{"formula": "SrGa2P2", "sg": "P63/mmc, #194", "xc": "DFT-r2SCAN", "average phonon frequency of the Sr atoms [cm-1]": 122, "average phonon frequency of the Ga atoms [cm-1]": 162, "average phonon frequency of the P atoms [cm-1]": 269}
{"formula": "arsenopyrite-type RhP2", "xc": "DFT-r2SCAN", "average phonon frequency of the Rh atoms [cm-1]": 216, "average phonon frequency of the P atoms [cm-1]": 346}
{"formula": "CaP3", "sg": "P-1, #2", "xc": "DFT-r2SCAN", "mean phonon frequency [cm-1]": 253, "Debye temperature from the mean phonon frequency [K]": 485, "largest gap in the vibrational density of states (VDOS) [cm-1]": 54, "zero-point vibrational energy [meV atom⁻¹]": 47.0, "specific heat cv at 298 K [J/g·K]": 0.651}
{"formula": "BaSiAs2", "sg": "I-42d, #122", "xc": "r2SCAN+rVV10", "average phonon frequency of the Ba atoms [cm-1]": 81, "average phonon frequency of the Si atoms [cm-1]": 319, "average phonon frequency of the As atoms [cm-1]": 150}
{"formula": "Y2MnTe4", "sg": "Fd-3m", "xc": "r2SCAN+rVV10", "average phonon frequency of the Y atoms [cm-1]": 131, "average phonon frequency of the Mn atoms [cm-1]": 147, "average phonon frequency of the Te atoms [cm-1]": 98}
{"formula": "Cu2MnSnSe2S2", "sg": "C2, #5", "xc": "DFT-r2SCAN", "mean phonon frequency [cm-1]": 167, "Debye temperature from the mean phonon frequency [K]": 320, "largest gap in the vibrational density of states (VDOS) [cm-1]": 27, "zero-point vibrational energy [meV atom⁻¹]": 31.0, "specific heat cv at 298 K [J/g·K]": 0.357}
{"formula": "Sr2TeI2", "sg": "P-3m1, #164", "xc": "r2SCAN+rVV10", "average phonon frequency of the Sr atoms [cm-1]": 106, "average phonon frequency of the Te atoms [cm-1]": 89, "average phonon frequency of the I atoms [cm-1]": 69}
{"formula": "AuS", "sg": "C2/m", "xc": "r2SCAN+rVV10", "mean phonon frequency [cm-1]": 195, "Debye temperature from the mean phonon frequency [K]": 374, "largest gap in the vibrational density of states (VDOS) [cm-1]": 112, "zero-point vibrational energy [meV atom⁻¹]": 36.3, "specific heat cv at 298 K [J/g·K]": 0.197}
{"formula": "In4GeSb2Te", "sg": "I-42m, #121", "xc": "r2SCAN+rVV10", "average phonon frequency of the In atoms [cm-1]": 111, "average phonon frequency of the Ge atoms [cm-1]": 172, "average phonon frequency of the Sb atoms [cm-1]": 122, "average phonon frequency of the Te atoms [cm-1]": 101}
{"formula": "Ca5Sb3F", "sg": "I4/mcm, #140", "xc": "r2SCAN+rVV10", "average phonon frequency of the Ca atoms [cm-1]": 163, "average phonon frequency of the Sb atoms [cm-1]": 100, "average phonon frequency of the F atoms [cm-1]": 254}
{"formula": "Mn3In2Cl8", "sg": "C2/m, #12", "xc": "r2SCAN+U+rVV10", "average phonon frequency of the Mn atoms [cm-1]": 148, "average phonon frequency of the In atoms [cm-1]": 53, "average phonon frequency of the Cl atoms [cm-1]": 152}
{"formula": "TiS", "sg": "P-6m2, #187", "xc": "DFT-r2SCAN", "average phonon frequency of the Ti atoms [cm-1]": 264, "average phonon frequency of the S atoms [cm-1]": 312}
{"formula": "YAlTe2", "sg": "Pm, #6", "xc": "r2SCAN+rVV10", "average phonon frequency of the Y atoms [cm-1]": 132, "average phonon frequency of the Al atoms [cm-1]": 215, "average phonon frequency of the Te atoms [cm-1]": 106}
{"formula": "CuAu-I-type GaSb0.5As0.5", "xc": "r2SCAN+rVV10", "average phonon frequency of the Ga atoms [cm-1]": 169, "average phonon frequency of the Sb atoms [cm-1]": 138, "average phonon frequency of the As atoms [cm-1]": 176}
{"formula": "MgRh2SnO6", "sg": "R3, #146", "xc": "DFT-r2SCAN", "average phonon frequency of the Mg atoms [cm-1]": 322, "average phonon frequency of the Rh atoms [cm-1]": 250, "average phonon frequency of the Sn atoms [cm-1]": 206, "average phonon frequency of the O atoms [cm-1]": 489}
{"formula": "AlCrGeO6", "sg": "P42nm", "xc": "r2SCAN+U", "mean phonon frequency [cm-1]": 444, "Debye temperature from the mean phonon frequency [K]": 851, "largest gap in the vibrational density of states (VDOS) [cm-1]": 9, "zero-point vibrational energy [meV atom⁻¹]": 82.5, "specific heat cv at 298 K [J/g·K]": 0.621}
{"formula": "ordered Mg0.5Zn0.5S", "sg": "P3m1, #156", "xc": "DFT-r2SCAN", "average phonon frequency of the Mg atoms [cm-1]": 272, "average phonon frequency of the Zn atoms [cm-1]": 141, "average phonon frequency of the S atoms [cm-1]": 254}
{"formula": "BaCaSi", "sg": "P4/nmm", "xc": "DFT-r2SCAN", "average phonon frequency of the Ba atoms [cm-1]": 65, "average phonon frequency of the Ca atoms [cm-1]": 167, "average phonon frequency of the Si atoms [cm-1]": 189}
{"formula": "ThTi2O6", "sg": "C2/c, #15", "xc": "DFT-r2SCAN", "average phonon frequency of the Th atoms [cm-1]": 109, "average phonon frequency of the Ti atoms [cm-1]": 313, "average phonon frequency of the O atoms [cm-1]": 424}
{"formula": "K3FeO2", "sg": "P41212, #92", "xc": "DFT-r2SCAN", "average phonon frequency of the K atoms [cm-1]": 116, "average phonon frequency of the Fe atoms [cm-1]": 199, "average phonon frequency of the O atoms [cm-1]": 307}
{"formula": "CuAl5Se8", "sg": "C2, #5", "xc": "DFT-r2SCAN", "average phonon frequency of the Cu atoms [cm-1]": 117, "average phonon frequency of the Al atoms [cm-1]": 307, "average phonon frequency of the Se atoms [cm-1]": 150}
{"formula": "Sr6ScAl(BO3)6", "sg": "R-3, #148", "xc": "DFT-r2SCAN", "average phonon frequency of the Sr atoms [cm-1]": 141, "average phonon frequency of the Sc atoms [cm-1]": 277, "average phonon frequency of the Al atoms [cm-1]": 415, "average phonon frequency of the B atoms [cm-1]": 901, "average phonon frequency of the O atoms [cm-1]": 483}
{"formula": "Sc2CuAl3", "sg": "R-3m, #166", "xc": "DFT-r2SCAN", "average phonon frequency of the Sc atoms [cm-1]": 189, "average phonon frequency of the Cu atoms [cm-1]": 138, "average phonon frequency of the Al atoms [cm-1]": 269}
{"formula": "NdGa3(BO3)4", "sg": "R32, #155", "xc": "DFT-r2SCAN", "average phonon frequency of the Nd atoms [cm-1]": 135, "average phonon frequency of the Ga atoms [cm-1]": 233, "average phonon frequency of the B atoms [cm-1]": 904, "average phonon frequency of the O atoms [cm-1]": 525}